formula  case  functional  remark  result
gas-phase abstraction Cu(P(CH3)3)(acac) + CH3 → Cu(CH3C(O)CHC(CH2)O)(P(CH3)3) + CH4  acac: acetylacetonate  ωB97M-V//ωB97X-D3(BJ)  this method missed its lab check on activation energies  enthalpy of the doublet transition state relative to the separated reactants at 298 K 42.1 kJ mol⁻¹
gas-phase ligand exchange between ReF₆ and Zn(C₂H₅)₂ to form Re(C₂H₅)F₅ and Zn(C₂H₅)F  -  PBE0-D3(BJ)//ωB97X-D3(BJ)  not checked against measurements; strong spin-orbit coupling is left out  enthalpy of the doublet transition state relative to the separated reactants at 298 K 37.8 kJ mol⁻¹
the gas-phase protolysis WH2Cp2 + H2O2 → WH(OOH)Cp2 + H2  -  PBE0-D3(BJ)//ωB97X-D3(BJ)  the same calculation in ωB97M-V missed its lab check on activation energies  Δ‡H at 298 K (singlet PES, referenced to separated reactants) 195.6 kJ mol⁻¹
protolytic ligand substitution of TaBr₅(g) with (CH₃)₃CNH₂(g) that produces Ta((CH₃)₃CNH)Br₄(g) and releases HBr(g)  -  r2SCAN-D4//ωB97X-D3(BJ)  the same calculation in ωB97M-V missed its lab check on activation energies  Δ‡H at 298 K (singlet PES, referenced to separated reactants) 30.8 kJ mol⁻¹
protolytic elimination of HCl from SnCl₂ + HBr to form SnBrCl in the gas phase  -  PW6B95-D3(BJ)//ωB97X-D3(BJ)  the same calculation in ωB97M-V missed its lab check on activation energies; the saddle lies below the separated products  Δ‡H at 298 K (singlet PES, referenced to separated reactants) -18.8 kJ mol⁻¹
gas-phase oxidative addition of H₂O at Ir(hfac)(CO)₂ to form IrH(hfac)(OH)(CO)₂  hfac: hexafluoroacetylacetonate  r2SCAN-D4//ωB97X-D3(BJ)  the same calculation in ωB97M-V missed its lab check on activation energies  Δ‡H at 298 K (singlet PES, referenced to separated reactants) 134.7 kJ mol⁻¹
vapor-phase conversion of IrH(PF₃)₃ into IrH₂(CH₃O)(PF₃)₃ via CH₃OH oxidative addition  -  ωB97M-V//ωB97X-D3(BJ)  this method missed its lab check on activation energies; the saddle lies below the product; strong spin-orbit coupling is left out  Δ‡H at 298 K (singlet PES, referenced to separated reactants) 88.4 kJ mol⁻¹
gas-phase protonolysis Ir(Me-amd)(CO)₂ + HCOOH → Ir(HCOO)(CO)₂ + HMe-amd  HMe-amd: N,N'-dimethylacetamidine, Me-amd: N,N'-dimethylacetamidinate  r2SCAN-D4//ωB97X-D3(BJ)  the same calculation in ωB97M-V missed its lab check on activation energies; the saddle lies below the separated products  Δ‡H at 298 K (singlet PES, referenced to separated reactants) 10.1 kJ mol⁻¹
gas-phase abstraction ScCp2Cl + CH3 → ScCp2 + CH3Cl  -  PBE0-D3(BJ)//ωB97X-D3(BJ)  the same calculation in ωB97M-V missed its lab check on activation energies; the saddle lies below the separated products  enthalpy of the doublet transition state relative to the separated reactants at 298 K 86.4 kJ mol⁻¹
the gas-phase ligand exchange SiH3N(CH3)2 + Si(CH3)3(N(CH3)2) → SiH2(N(CH3)2)2 + SiH(CH3)3  -  PW6B95-D3(BJ)//ωB97X-D3(BJ)  not checked against measurements; part of the path wasn't followed, so the barrier may be higher  Δ‡H at 298 K (singlet PES, referenced to separated reactants) 95.2 kJ mol⁻¹
protolytic elimination of CH₄ from AlH(CH₃)(NH₂) + NH₃ to form AlH(NH₂)₂ in the gas phase  -  CCSD(T)//ωB97X-D3(BJ)  the same calculation in ωB97M-V missed its lab check on activation energies  Δ‡H at 298 K (singlet PES, referenced to separated reactants) 42.3 kJ mol⁻¹
gas-phase oxidative addition Rh(acac)(cod) + CH4 → RhH(acac)(CH3)(cod)  acac: acetylacetonate, cod: 1,5-cyclooctadiene  PW6B95-D3(BJ)//ωB97X-D3(BJ)  the same calculation in ωB97M-V missed its lab check on activation energies  Δ‡H at 298 K (singlet PES, referenced to separated reactants) 167.7 kJ mol⁻¹
protolytic elimination of HI from Ti(OH)I₃ + H₂O to form Ti(OH)₂I₂ in the gas phase  -  CCSD(T)//ωB97X-D3(BJ)  the same calculation in ωB97M-V missed its lab check on activation energies; a structure keeps a stray imaginary mode; its basis overbinds saddles with such heavy atoms, so the barrier is probably too low  Δ‡H at 298 K (singlet PES, referenced to separated reactants) 39.2 kJ mol⁻¹
gas-phase ligand exchange between SiHBr₃ and BH₃ to form SiH₂Br₂ and BH₂Br  -  CCSD(T)//ωB97X-D3(BJ)  not checked against measurements; its basis overbinds saddles with such heavy atoms, so the barrier is probably too low  Δ‡H at 298 K (singlet PES, referenced to separated reactants) 54.7 kJ mol⁻¹
vapor-phase conversion of CuI into Cu(C₂H₅)I₂ via CH₃CH₂I oxidative addition  -  PBE0-D3(BJ)//ωB97X-D3(BJ)  the same calculation in ωB97M-V missed its lab check on activation energies; backside and radical paths weren't searched  transition-state enthalpy relative to the separated reactants at 298 K for the triplet pathway 157.6 kJ mol⁻¹
protolytic elimination of HCl from SiHCl₃ + PH₃ to form PH₂SiHCl₂ in the gas phase  -  r2SCAN-D4//ωB97X-D3(BJ)  the same calculation in ωB97M-V missed its lab check on activation energies  Δ‡H at 298 K (singlet PES, referenced to separated reactants) 142.0 kJ mol⁻¹
the gas-phase ligand exchange NbH3F2 + SiH4 → NbH4F + SiH3F  -  PBE0-D3(BJ)//ωB97X-D3(BJ)  not checked against measurements; the saddle lies below the separated products  Δ‡H at 298 K (singlet PES, referenced to separated reactants) 81.2 kJ mol⁻¹
protolytic ligand substitution of RhF₆(g) with CH₃C(O)OH(g) that produces Rh(CH₃C(O)O)F₅(g) and releases HF(g)  -  PBE0-D3(BJ)//ωB97X-D3(BJ)  the same calculation in ωB97M-V missed its lab check on activation energies  H(TS) − H(separated reactants) at 298 K on the quartet path 3.9 kJ mol⁻¹
gas-phase ligand exchange between SnCl₂ and GeH₄ to form SnHCl and GeH₃Cl  -  ωB97M-V//ωB97X-D3(BJ)  not checked against measurements  Δ‡H at 298 K (singlet PES, referenced to separated reactants) 93.3 kJ mol⁻¹
the gas-phase oxidative addition Rh(hfac)(CO)2 + HI → RhH(hfac)I(CO)2  hfac: hexafluoroacetylacetonate  PW6B95-D3(BJ)//ωB97X-D3(BJ)  the same calculation in ωB97M-V missed its lab check on activation energies  Δ‡H at 298 K (singlet PES, referenced to separated reactants) 39.7 kJ mol⁻¹
gas-phase abstraction Ni(Me-amd)2 + H → Ni(CH3NC(CH2)NCH3)(Me-amd) + H2  Me-amd: N,N'-dimethylacetamidinate  r2SCAN-D4//ωB97X-D3(BJ)  the same calculation in ωB97M-V missed its lab check on activation energies  enthalpy of the doublet transition state relative to the separated reactants at 298 K -6.6 kJ mol⁻¹
protolytic elimination of HF from TaF₅ + PH₃ to form Ta(PH₂)F₄ in the gas phase  -  PW6B95-D3(BJ)//ωB97X-D3(BJ)  the same calculation in ωB97M-V missed its lab check on activation energies; the saddle lies below the separated products  Δ‡H at 298 K (singlet PES, referenced to separated reactants) 115.5 kJ mol⁻¹
gas-phase reaction TiEt4 + H2S → TiEt3(SH) + C2H6  -  r2SCAN-D4//PBE0-D3(BJ)  not checked against measurements; the barrier from the reactants' complex may be much higher  H_TS − ΣH(separated reactants) at 298 K, one step 11.4 kJ mol⁻¹
the gas-phase ligand exchange Al(CH3)2Cl + Si(CH3)3(N(CH3)2) → Al(N(CH3)2)(CH3)Cl + Si(CH3)4  -  PBE0-D3(BJ)//ωB97X-D3(BJ)  not checked against measurements  Δ‡H at 298 K (singlet PES, referenced to separated reactants) 48.1 kJ mol⁻¹
the gas-phase ligand exchange WH2Cp2 + AlI3 → WHCp2I + AlHI2  -  r2SCAN-D4//ωB97X-D3(BJ)  not checked against measurements; the saddle lies below the separated products  Δ‡H at 298 K (singlet PES, referenced to separated reactants) 33.6 kJ mol⁻¹
SnCl₂ + SiCl₃ → SnCl + SiCl₄ (abstraction, gas phase)  -  ωB97M-V//ωB97X-D3(BJ)  this method missed its lab check on activation energies  enthalpy of the doublet transition state relative to the separated reactants at 298 K -30.1 kJ mol⁻¹
protolytic elimination of HI from TiI₄ + CH₃CH₂OH to form Ti(CH₃CH₂O)I₃ in the gas phase  -  ωB97M-V//ωB97X-D3(BJ)  this method missed its lab check on activation energies  Δ‡H at 298 K (singlet PES, referenced to separated reactants) 14.7 kJ mol⁻¹
gas-phase reaction Rh(C2H5C5H4)(CO)2 + CH₃CH₂OH → Rh(CH₃CH₂O)(CO)₂ + C2H5C5H5  EtCpH: 1-ethylcyclopentadiene  PW6B95-D3(BJ)//ωB97X-D3(BJ)  the same calculation in ωB97M-V missed its lab check on activation energies; the saddle lies below the separated products  Δ‡H at 298 K (singlet PES, referenced to separated reactants) 103.7 kJ mol⁻¹
gas-phase protolysis Ti(CH3)2Cp2 + HCl → Ti(CH3)Cp2Cl + CH4  -  PBE0-D3(BJ)//ωB97X-D3(BJ)  the same calculation in ωB97M-V missed its lab check on activation energies  Δ‡H at 298 K (singlet PES, referenced to separated reactants) -3.8 kJ mol⁻¹
protolytic elimination of CH₄ from Ga(CH₃)F₂ + HF to form GaF₃ in the gas phase  -  CCSD(T)//ωB97X-D3(BJ)  the same calculation in ωB97M-V missed its lab check on activation energies; its basis overbinds saddles with such heavy atoms, so the barrier is probably too low  Δ‡H at 298 K (singlet PES, referenced to separated reactants) 53.4 kJ mol⁻¹
the gas-phase oxidative addition Ru(PF3)4 + CH4 → RuH(CH3)(PF3)4  -  ωB97M-V//ωB97X-D3(BJ)  this method missed its lab check on activation energies  Δ‡H at 298 K (singlet PES, referenced to separated reactants) 8.0 kJ mol⁻¹
the gas-phase protolysis HfCl3I + HI → HfCl2I2 + HCl  -  CCSD(T)//ωB97X-D3(BJ)  the same calculation in ωB97M-V missed its lab check on activation energies; its basis overbinds saddles with such heavy atoms, so the barrier is probably too low  Δ‡H at 298 K (singlet PES, referenced to separated reactants) 34.9 kJ mol⁻¹